[HSE06 on r²SCAN geometries] amorphous mixed oxide of indium, gallium and zinc in the atomic proportions 1:3:6, Ga atom (bonded to 4 O; 3.53 Å from the defect) at an O vacancy (charge 0; the missing O was bonded to 1 Ga and 3 Zn; nearest metals Ga at 1.6 Å, Zn at 1.6 Å, Zn at 2.1 Å, Zn at 2.4 Å and Ga at 3.4 Å) (remark: such values missed their lab check; a learned potential made the glass): ⁷¹Ga quadrupole coupling C_Q (eQV_zz/h) = 16.0 MHz
[HSE06 on r²SCAN geometries] amorphous mixed oxide of indium, gallium and zinc in the atomic proportions 2:3:1, O atom (bonded to 1 In and 2 Ga at 1.84 to 2.21 Å), no defects, quench #7 (remark: such values missed their lab check; a learned potential made the glass): ¹⁷O quadrupole coupling constant (C_Q) = -2.99 MHz
[G0W0@ωB97X-D3(BJ)//ωB97X-D3(BJ)] gaseous SnMe2(CF3), name: dimethyl(trifluoromethyl)tin (remark: not checked against measurements): binding energy of occupied level 13, counted from the highest, with levels of like energy grouped = 15.3 eV, binding energy of occupied level 14, counted from the highest, with levels of like energy grouped = 16.2 eV, binding energy of occupied level 15, counted from the highest, with levels of like energy grouped = 18.8 eV, binding energy of occupied level 16, counted from the highest, with levels of like energy grouped = 19.3 eV, binding energy of occupied level 17, counted from the highest, with levels of like energy grouped = 22.5 eV, binding energy of occupied level 18, counted from the highest, with levels of like energy grouped = 22.6 eV
[r²SCAN+rVV10] (001) facet of CuCl₂, top Cu atom (originally bonded to 4 Cl) carrying 2 CNCH3, 1.67 nm² slab cell (remark: a lower magnetic state may exist; a state may be metastable; another spin state is close in energy): q_Bader(Cu) = 1.00 e, sum of the Bader charges of the ligands = 0.30 e, Cu atom outward displacement = 2.48 angstrom, minimum bond length of the Cu atom to the surface = 2.34 angstrom, CN of Cu to the surface (remaining bonds, excluding ligands) = 3
[TASK] N_O near the Al₂O₃/Al₀.₂₅Ga₀.₇₅N(0001) interface, Al₀.₂₅Ga₀.₇₅N(000-1)/a-Al₂O₃, N face, interface 2, 1.7 Å into a-Al₂O₃, site coordinated by 3 Al (remark: one site in one model; the defect moves or rebonds away from this site; the same calculation in HSE06 missed its lab check): effective correlation energy U (negative for negative-U behavior), charge state 0 = 1.07 eV
[binary-encounter-Bethe (BEB) theory on G0W0 levels//ωB97X-D3(BJ)] gaseous CdS, name: cadmium monosulfide (remark: not checked against measurements): σ_ion (total, electron impact, 70 eV) = 10.0 Å², σ_ion (total, electron impact, 100 eV) = 9.38 Å², σ_ion (total, electron impact, 200 eV) = 7.25 Å², σ_ion (total, electron impact, 500 eV) = 4.27 Å², σ_ion (total, electron impact, 1000 eV) = 2.60 Å²
[DFT (r2SCAN)] a-In-Ga-O (cation ratio In:Ga = 2:1), O atom (of a hydroxyl; neighbours In at 2.26 Å (which has 6 O), In at 2.32 Å (6 O); H at 0.973 Å; 0.97 Å from the defect) at interstitial H (charge +1; as a hydroxyl; nearest metals In at 2.5 Å, Ga at 2.6 Å, In at 2.6 Å, Ga at 2.8 Å and In at 2.8 Å) (remark: not checked against measurements; a learned potential made the glass; without the cell's charged background, about 0.2 eV higher per unit of positive charge; with the core hole its sign may differ): initial-state O 1s core-level binding energy shift relative to the O average in the defect-free film = 0.67 eV, change in the atom's initial-state O 1s binding energy on introducing the defect = 0.88 eV
[LC-ωPBE-D3(BJ)/SMD//B3LYP-D4 with no outer waters] aqueous conversion of [Hf(C6H4O2)(H2O)6]²⁺ (dodecahedral, singlet, ligand bound by 2 phenolic O) to [Hf(C6H5O2)(OH)(H2O)5]²⁺ (dodecahedral, singlet, ligand bound by 1 phenolic O and 1 phenolic OH, protonated at coordinated phenolic O), balanced by liquid water; ligand, in any protonation state: catecholate (remark: not checked against measurements): standard Gibbs free energy change at 25 °C = 8.2 kJ mol⁻¹
[r²SCAN+rVV10 on rev-vdW-DF2 geometries] clean α-Al₂O₃(0001) surface, ordered monolayer of the thiol C7H8S (R-SH → RS* + H*, R = benzyl, H* on a surface anion) (remark: this kind of calculation missed its lab check): packing density with the lowest energy per molecule among 2.56, 3.41 and 5.11 = 2.56 molecules/nm²
[ωB97X-D3(BJ)] reactant complex (RC) of the protolysis SiF(OCH₃)₃(g) + HF(g) → SiF₂(OCH₃)₂(g) + CH₃OH(g), total electron spin 0: r_Si–O (bond cleaved in the reaction) = 1.64 angstrom, MBO of the Si–O bond that breaks in the reaction = 1.11, r_H–F (bond cleaved in the reaction) = 0.95 angstrom, MBO of the H–F bond that breaks in the reaction = 0.92, d(Si–F) for the bond formed by the reaction = 3.71 angstrom, silicon-fluorine bond order from Mayer analysis for the bond that the reaction forms = 0.00
[HSE06 (partly with r²SCAN force constants) + T-matrix and Boltzmann transport] m-hafnium oxide, point defect Pᵢ, N_defect = 1e20 cm^-3, charge state +3, free-carrier scattering omitted (remark: the same calculation in r2SCAN missed its lab check on dopants that give free carriers; the defect's scattering is probably a little low; the host's anharmonic force constants fit less well than usual): defect contribution to the mean phonon scattering rate at 1.5 THz = 6.9 ns⁻¹, defect contribution to the mean phonon scattering rate at 2 THz = 27 ns⁻¹, defect contribution to the mean phonon scattering rate at 3 THz = 120 ns⁻¹, defect contribution to the mean phonon scattering rate at 4 THz = 150 ns⁻¹, defect contribution to the mean phonon scattering rate at 6 THz = 170 ns⁻¹, defect contribution to the mean phonon scattering rate at 8 THz = 200 ns⁻¹
[r²SCAN with HSE06 band edges] tetragonal rutile tin dioxide, point defect P_O, under the most favourable growth conditions for the dopant, Δμ_P = -1.71 eV and Δμ_O = -2.81 eV relative to the elemental phases (remark: an unsure finite-size correction; not checked against measurements): formation energy E_f of the defect with charge +7 for a Fermi level at the top of the valence band = -7.65 eV, formation energy E_f of the defect with charge +6 for a Fermi level at the top of the valence band = -6.40 eV, energy of defect formation with the Fermi level at the gap centre = 1.05 eV